amorphous In-Ga-Zn oxide (In:Ga:Zn = 1:3:6), Zn atom (bonded to 3 O; to 4 O without the defect; 2.60 Å from the defect) at an O vacancy holding one H (charge +1; as H on metal; the missing O was bonded to 2 Ga and 1 Zn; nearest metals Ga at 1.8 Å, Ga at 1.8 Å, Zn at 2.6 Å, Zn at 3.2 Å and Ga at 3.4 Å)
functional: DFT (r2SCAN)
remark: not checked against measurements; a learned potential made the glass; without the cell's charged background, about 0.2 eV higher per unit of positive charge; with the core hole its sign may differ
initial-state ΔBE(Zn 1s) vs. the Zn mean in the defect-free film: 0.77 eV
initial-state Zn 1s core-level binding energy shift relative to the same atom in the defect-free structure: 0.92 eV

amorphous Ga-Zn-O with Ga:Zn = 2:1, Zn atom (bonded to 4 O; 3.37 Å from the defect) at an O vacancy (charge +2; the missing O was bonded to 3 Ga; nearest metals Ga at 2.5 Å, Ga at 3.3 Å, Zn at 3.3 Å, Zn at 3.4 Å and Ga at 3.5 Å)
functional: DFT (r2SCAN)
remark: not checked against measurements; a learned potential made the glass; includes a lasting rearrangement of the glass; without the cell's charged background, about 0.2 eV higher per unit of positive charge; with the core hole its sign may differ
initial-state ΔBE(Zn 1s) vs. the Zn mean in the defect-free film: -0.27 eV
initial-state Zn 1s core-level binding energy shift relative to the same atom in the defect-free structure: -0.05 eV

amorphous In-Zn-O with In:Zn = 1:2, Zn atom (bonded to 4 O; 3.98 Å from the defect) at an O vacancy (charge +2; the missing O was bonded to 1 In and 3 Zn; nearest metals Zn at 2.0 Å, Zn at 2.1 Å, Zn at 2.5 Å, In at 2.8 Å and In at 2.9 Å)
functional: DFT (r2SCAN)
remark: not checked against measurements; a learned potential made the glass; includes a lasting rearrangement of the glass; without the cell's charged background, about 0.2 eV higher per unit of positive charge; with the core hole its sign may differ
initial-state ΔBE(Zn 1s) vs. the Zn mean in the defect-free film: 0.48 eV
initial-state Zn 1s core-level binding energy shift relative to the same atom in the defect-free structure: 0.03 eV

amorphous Ga-Zn-O with Ga:Zn = 1:1, Zn atom (bonded to 4 O; 3.92 Å from the defect) at interstitial H (charge -1; as H on metal; nearest metals Zn at 1.6 Å, Zn at 1.8 Å, Ga at 2.9 Å, Zn at 3.2 Å and Zn at 3.3 Å)
functional: DFT (r2SCAN)
remark: not checked against measurements; a learned potential made the glass; usually not the lowest form at this charge; without the cell's charged background, about 0.2 eV higher per unit of positive charge; with the core hole its sign may differ
initial-state ΔBE(Zn 1s) vs. the Zn mean in the defect-free film: -0.06 eV
initial-state Zn 1s core-level binding energy shift relative to the same atom in the defect-free structure: -0.10 eV

amorphous Ga-Zn-O with Ga:Zn = 1:5, Zn atom (bonded to 4 O; 2.40 Å from the defect) at interstitial H (charge +1; as a hydroxyl; nearest metals Zn at 2.4 Å, Zn at 2.5 Å, Zn at 2.5 Å, Zn at 2.6 Å and Zn at 2.8 Å)
functional: DFT (r2SCAN)
remark: not checked against measurements; a learned potential made the glass; includes a lasting rearrangement of the glass; without the cell's charged background, about 0.2 eV higher per unit of positive charge; with the core hole its sign may differ
initial-state ΔBE(Zn 1s) vs. the Zn mean in the defect-free film: -0.17 eV
initial-state Zn 1s core-level binding energy shift relative to the same atom in the defect-free structure: 0.04 eV

amorphous In-Zn oxide (In:Zn = 1:5), Zn atom (bonded to 4 O; 3.71 Å from the defect) at an O vacancy holding one H (charge +1; as H on metal; the missing O was bonded to 2 In and 2 Zn; nearest metals Zn at 1.9 Å, In at 2.2 Å, In at 2.4 Å, Zn at 2.7 Å and Zn at 3.6 Å)
functional: DFT (r2SCAN)
remark: not checked against measurements; a learned potential made the glass; without the cell's charged background, about 0.2 eV higher per unit of positive charge; with the core hole its sign may differ
initial-state ΔBE(Zn 1s) vs. the Zn mean in the defect-free film: 0.06 eV
initial-state Zn 1s core-level binding energy shift relative to the same atom in the defect-free structure: -0.03 eV

In-Ga-Zn oxide (amorphous, 2:1:2 metal atomic ratio), Zn atom (bonded to 3 O and 1 H; to 4 O without the defect; 1.67 Å from the defect) at an O vacancy holding one H (charge +1; as H on metal; the missing O was bonded to 1 Ga and 3 Zn; nearest metals Zn at 2.0 Å, Zn at 2.2 Å, Ga at 2.3 Å, Zn at 2.7 Å and Zn at 3.3 Å)
functional: DFT (r2SCAN)
remark: not checked against measurements; a learned potential made the glass; without the cell's charged background, about 0.2 eV higher per unit of positive charge; with the core hole its sign may differ
initial-state ΔBE(Zn 1s) vs. the Zn mean in the defect-free film: 0.11 eV
initial-state Zn 1s core-level binding energy shift relative to the same atom in the defect-free structure: 0.26 eV

amorphous In-Zn-O with In:Zn = 1:1, Zn atom (bonded to 4 O; 2.69 Å from the defect) at an O vacancy (charge +2; the missing O was bonded to 2 In and 2 Zn; nearest metals In at 2.4 Å, In at 2.7 Å, Zn at 2.7 Å, Zn at 2.7 Å and Zn at 2.7 Å)
functional: DFT (r2SCAN)
remark: not checked against measurements; a learned potential made the glass; without the cell's charged background, about 0.2 eV higher per unit of positive charge; with the core hole its sign may differ
initial-state ΔBE(Zn 1s) vs. the Zn mean in the defect-free film: 0.34 eV
initial-state Zn 1s core-level binding energy shift relative to the same atom in the defect-free structure: 0.24 eV

amorphous Ga-Zn-O with Ga:Zn = 1:2, Zn atom (bonded to 4 O; 3.94 Å from the defect) at an O vacancy (charge +2; the missing O was bonded to 1 Ga and 3 Zn; nearest metals Zn at 2.1 Å, Ga at 2.3 Å, Zn at 2.5 Å, Zn at 2.7 Å and Zn at 2.9 Å)
functional: DFT (r2SCAN)
remark: not checked against measurements; a learned potential made the glass; includes a lasting rearrangement of the glass; without the cell's charged background, about 0.2 eV higher per unit of positive charge; with the core hole its sign may differ
initial-state ΔBE(Zn 1s) vs. the Zn mean in the defect-free film: 0.03 eV
initial-state Zn 1s core-level binding energy shift relative to the same atom in the defect-free structure: -0.09 eV

amorphous In-Zn-O with In:Zn = 1:3, Zn atom (bonded to 4 O; 3.27 Å from the defect) at an O vacancy (charge +2; the missing O was bonded to 4 Zn; nearest metals Zn at 1.8 Å, Zn at 1.9 Å, Zn at 2.0 Å, Zn at 2.1 Å and Zn at 3.0 Å)
functional: DFT (r2SCAN)
remark: not checked against measurements; a learned potential made the glass; without the cell's charged background, about 0.2 eV higher per unit of positive charge; with the core hole its sign may differ
initial-state ΔBE(Zn 1s) vs. the Zn mean in the defect-free film: 0.22 eV
initial-state Zn 1s core-level binding energy shift relative to the same atom in the defect-free structure: 0.17 eV

non-crystalline InGaZnO4 formed by cooling at 3 kelvin per picosecond, Zn atom (bonded to 5 O; to 4 O without the defect; 3.92 Å from the defect) at an O vacancy holding one H (charge +1; as H on metal; the missing O was bonded to 1 In, 1 Ga and 1 Zn; nearest metals Zn at 1.8 Å, In at 2.0 Å, Ga at 2.5 Å, Ga at 3.3 Å and In at 3.7 Å)
functional: DFT (r2SCAN)
remark: not checked against measurements; a learned potential made the glass; without the cell's charged background, about 0.2 eV higher per unit of positive charge; with the core hole its sign may differ
initial-state ΔBE(Zn 1s) vs. the Zn mean in the defect-free film: -0.39 eV
initial-state Zn 1s core-level binding energy shift relative to the same atom in the defect-free structure: -0.38 eV